Simulation summary

r2SCAN on r2SCAN+rVV10 geometries gives a surface Al atom (bonded to 6 Al, and to N of the adsorbate; 0.3 Å above the adsorbate-free surface's top heavy atom) beside intact adsorbed NH3 on bare Al(111) slab (coverage 0.91 per nm²) a Bader effective charge of aluminum in the ground state of 0.59 e and a Bader atomic charge q(Al) in the core-hole final state, hole charge counted of -0.69 e. DFT-r2SCAN gives N replacing O next to Al replacing Zn in InGaZnO4 in P2/m (Ga and Zn ordered in rows, charge 0, on the O site with 2 Ga at 1.89 to 1.90 Å and 2 Zn at 1.99 to 2.34 Å, atom: Al with 4 O at 1.82 to 1.93 Å and 1 N at 1.99 Å, part of the defect) a ground-state partial charge on aluminum from Bader analysis of 2.50 e. DFT-r2SCAN gives an interstitial H atom next to a missing O atom in alpha-Al2O3 in R-3c (charge +1) (remark: the H fills the vacancy) a ⟨q_Bader⟩ over 2 Al atoms at 1.9 Å from the defect centre of 2.49 e, a ⟨q_Bader⟩ over 2 Al atoms at 2.1 Å from the defect centre of 2.50 e, a ⟨q_Bader⟩ over 2 O atoms at 2.5 Å from the defect centre of -1.68 e, a ⟨q_Bader⟩ over 2 O atoms at 2.6 Å from the defect centre of -1.68 e, a ⟨q_Bader⟩ over 4 O atoms at 2.7 Å from the defect centre of -1.67 e and a ⟨q_Bader⟩ over 3 O atoms at 2.8 Å from the defect centre of -1.67 e. DFT-r2SCAN gives an extra Al atom in OSG (SiCOH) in which one quarter of the bridges are CH2 (charge +1, mean over cells) (remark: the glass is a bond-switching model) a Q_Bader(Al) at the initial minimum of the migration path of 2.43 e, a net spin moment at the initial site of the migration path of 0 Bohr magnetons, a distance between Al and the closest neighboring atom in the initial configuration for migration of 1.57 Å and an E_strain of the glass (initial state of migration) of 5.94 eV. r2SCAN on r2SCAN+rVV10 geometries predicts that an Al atom (bonded to 2 C and Cl, and to Si and Ti of the surface) of intact adsorbed AlMe2Cl on bare, unpassivated (001) surface of the C54 polymorph of TiSi2 (coverage 0.64 per nm²) (remark: the thin slab distorts; the surface is metastable, as it has a lower form; at best metastable, as a reacted form is lower) has a Bader effective charge of aluminum in the ground state of 2.20 e, a Bader atomic charge q(Al) in the core-hole final state, hole charge counted of 1.48 e and a ΔN_Bader of the adsorbate (core-hole state minus ground state, overestimates charge transfer) of 1.31. DFT-r2SCAN gives a missing N atom next to S replacing N in AlN (charge 0, atom: Al with 2 N at 1.89 to 1.90 Å, 1 S at 2.31 Å and 1 Al at 2.54 Å, 1.7 Å from the defect) a ground-state partial charge on aluminum from Bader analysis of 1.02 e and a Δq_Bader(Al) relative to the pristine bulk of -1.38 e. DFT-r2SCAN gives Al-for-Ru substitution in amorphous Ru80P20 (mean over sites) (remark: a learned potential made the glass) an atoms-in-molecules (AIM) charge on Al of 2.03 e, a QTAIM atomic volume of Al of 5.4 Å³, a magnetic moment of the aluminum atom, m(Al) of 0.0 Bohr magnetons and a first-neighbour distance of the Al atom of 2.51 Å. r2SCAN on r2SCAN+rVV10 geometries gives an Al atom (bonded to O and 2 C, and to Ni of the surface) of intact adsorbed AlMe2(OiPr) on clean NiAl(110) (coverage 1.08 per nm²) a Bader effective charge of aluminum in the ground state of 2.23 e, a Bader atomic charge q(Al) in the core-hole final state, hole charge counted of 1.82 e and a ΔN_Bader of the adsorbate (core-hole state minus ground state, overestimates charge transfer) of 1.03. r2SCAN+rVV10 predicts that one Al atom on free-standing monolayer 1H-MoS2 with one S vacancy in the upper face, at 6% biaxial tension (where it lands from above) has an atoms-in-molecules (AIM) charge on Al of 1.42 e, a Hirshfeld spin moment of Al of 0.01 Bohr magnetons, a total magnetic moment of 1 Bohr magnetons and a minimum Al–Mo separation of 2.56 Å. DFT-r2SCAN gives Al solute atom at an Mo lattice site, coherent TB on (112), in Mo in Im-3m a Bader charge of Al at the site nearest the fault plane of 1.00 e, a dNN(Al), site closest to fault plane of 2.753 Å, a Q_Bader(Al), far from the fault of 1.02 e, a distance between Al and its closest neighboring atom, far from the fault of 2.754 Å and a relaxation volume at a bulk-like site far from the fault plane of -1.2 Å³. DFT-r2SCAN predicts that an added Al atom (bonded to 1 O at 1.87 Å, 1 C at 2.07 Å and 1 Al at 2.83 Å; in the electrode's outer plane) at Al on Ti's site (in the electrode's outer plane) in a stack of amorphous HfO2 capacitor with Ti3AlC(001) electrodes (remark: one small model of the interface; the stack's own moments are left out) has a Bader atomic charge QB(Al) in the electronic ground state of 1.44 e. DFT-r2SCAN gives Al migration by the interstitial mechanism in NbN in P-6m2 a Bader charge of Al in the lowest-energy configuration of 1.66 e, an Al magnetic moment in the lowest-energy configuration of 0.0 Bohr magnetons, a relaxation volume in the lowest-energy state of 15.4 Å³ and a minimum Al-N distance in the ground state of 1.80 Å. r2SCAN on r2SCAN+rVV10 geometries gives an Al atom (bonded to C and 2 Cl, and to N of the surface) of intact adsorbed AlMeCl2 on β-Si3N4(0001) (6.0 NH2/nm², 6.0 NH/nm²) (coverage 0.67 per nm²) a Bader effective charge of aluminum in the ground state of 2.36 e, a Bader atomic charge q(Al) in the core-hole final state, hole charge counted of 2.52 e and a ΔN_Bader of the adsorbate (core-hole state minus ground state, overestimates charge transfer) of 0.19. DFT-r2SCAN predicts that an extra Al atom in amorphous MgAl2O4 (charge 0, mean over cells) (remark: a learned potential made the glass; charge or spin leaves the guest in some cells) has a Bader net charge qB of Al at the top of the migration barrier of 1.11 e, a M_tot at the migration TS of 1 Bohr magnetons, a distance from Al to its nearest atom at the transition state of migration of 1.78 Å and a strain energy of the glass at the transition state of migration of 5.29 eV. DFT-r2SCAN predicts that an interstitial O atom next to a substitutional Al impurity in Ge (at the measured lattice, charge -1, atom: Al with 1 O at 1.69 Å and 3 Ge at 2.41 to 2.43 Å, part of the defect) has a ground-state partial charge on aluminum from Bader analysis of 2.07 e. DFT-r2SCAN predicts that Al replacing W in WSi2 in I4/mmm has a partial charge on aluminum from Bader analysis of 2.13 e, an Al site moment, m(Al) of 0.0 Bohr magnetons, a relaxation volume of 3.2 Å³, a nearest Al–Si separation of 2.63 Å and a nearest Al–W separation of 3.18 Å.